Simulation summary

octafluorocyclobutane adsorbed on α-cristobalite SiO2(101) with 4.9 Si-CH3 per nm², associative (non-dissociative) adsorption at 0.61 nm⁻² by rev-vdW-DF2//r²SCAN+rVV10 (remark: not checked against measurements) → E_slab+ads − E_slab − E_ads,free -0.25 eV
Ti(OMe)4 adsorbed on amorphous HfO2 with 6.7 OH per nm², coverage 0.84 per nm², intact by r²SCAN+rVV10 (remark: not checked against measurements; one small patch, and a learned potential made the glass; counts from the monomer, though the vapour can be largely dimers; a bond of the surface opens) → E_slab+ads − E_slab − E_ads,free -2.57 eV
HNEtMe adsorbed on bare C54-TiSi2(001), coverage 0.64 per nm², intact by rev-vdW-DF2 (remark: not checked against measurements; the thin slab distorts; the surface is metastable, as it has a lower form) → E_slab+ads − E_slab − E_ads,free -1.38 eV
MeSH adsorbed on hydroxylated α-Al2O3(0001), with 15.3 bridging OH per nm², associative (non-dissociative) adsorption at 0.73 nm⁻² by r²SCAN+rVV10 (remark: not checked against measurements) → E_slab+ads − E_slab − E_ads,free -0.49 eV
CoCp(CO)2 adsorbed on bare Mo(110), coverage 0.89 per nm², intact by r²SCAN+rVV10 (remark: this method missed its lab check) → E_slab+ads − E_slab − E_ads,free -4.54 eV
CF2O adsorbed on Co(0001) by rev-vdW-DF2 (remark: this method missed its lab check) → chemisorption or physisorption energy (negative if bound) -0.51 eV, formation energy referenced to gas-phase H₂O, CH₄, HF and H₂ 2.25 eV
atomic H adsorbed on Si(100)-(2×1), with one H on each dimer atom, coverage of 0.85 nm⁻² by ωB97M-V//r²SCAN+rVV10 (remark: not checked against measurements; a bond of the surface opens) → E_slab+ads − E_slab − E_ads,free -1.25 eV, E(adsorbate/surface) − E(surface) − ½E(H₂) 1.10 eV
2,2,6,6-tetramethyl-3,5-heptanedione (enol) adsorbed on Si0.5Ge0.5(100)-(2×1), with one H on each dimer atom, associative (non-dissociative) adsorption at 0.41 nm⁻² by HSE06-D3//r²SCAN+rVV10 (remark: not checked against measurements; one random arrangement of the alloy; at best metastable, as a reacted form is lower in r2SCAN+rVV10) → E_slab+ads − E_slab − E_ads,free -0.64 eV
SiMeCl3 adsorbed on bare CoSi2(111), ending in a Si-Co-Si trilayer, associative (non-dissociative) adsorption at 0.91 nm⁻² by r²SCAN+rVV10 (remark: not checked against measurements; at best metastable, as a reacted form is lower in r2SCAN+rVV10) → E_slab+ads − E_slab − E_ads,free -0.42 eV
Sn(NMe2)4 adsorbed on Ge(100)-(2×1), with one Cl on each dimer atom, associative (non-dissociative) adsorption at 0.78 nm⁻² by HSE06-D3//r²SCAN+rVV10 (remark: not checked against measurements; the gap nearly closes, so it's sensitive to the cell and method; at best metastable, as a reacted form is lower in r2SCAN+rVV10) → E_slab+ads − E_slab − E_ads,free -0.62 eV
NH₃ adsorbed on Ru(0001) already carrying 5.9 O adatoms per square nanometre, surface cell area 1.02 nm² by rev-vdW-DF2 (remark: this method missed its lab check on clean surfaces) → chemisorption or physisorption energy (negative if bound) -1.56 eV, adsorption energy difference from the bare surface (positive if weaker) -0.37 eV
CH₂CO adsorbate on Rh(111) by r²SCAN+rVV10//rev-vdW-DF2 (remark: the same calculation in rev-vdW-DF2 missed its lab check; the slab's lower magnetic state isn't used) → chemisorption or physisorption energy (negative if bound) -2.08 eV, formation energy relative to CH₄(g), H₂O(g) and H₂(g) 2.21 eV
Al(C2H5)2(dmap) adsorbed on Al/Ni-terminated NiAl(110), dmap: 1-dimethylamino-2-propoxide by rev-vdW-DF2 (remark: this method missed its lab check) → chemisorption or physisorption energy (negative if bound) -1.71 eV, E_form (ref. Al(s), CH₄(g), H₂O(g), NH₃(g), H₂(g)) 4.09 eV
HCl adsorbed on InP(100)-(2×2), ending in P dimers with one H each, associative (non-dissociative) adsorption at 0.72 nm⁻² by r²SCAN+rVV10 (remark: not checked against measurements) → E_slab+ads − E_slab − E_ads,free -0.41 eV
NH2 adsorbed on bare anatase TiO2(101), coverage 0.86 per nm², intact by RPBE-D3//r²SCAN+rVV10 (remark: not checked against measurements) → E_slab+ads − E_slab − E_ads,free -0.91 eV
NO adsorbed on bare β-Ga2O3(010), coverage 0.73 per nm², intact by rev-vdW-DF2//r²SCAN+rVV10 (remark: not checked against measurements; the surface is metastable, as it has a lower form; a bond of the surface opens) → E_slab+ads − E_slab − E_ads,free -0.78 eV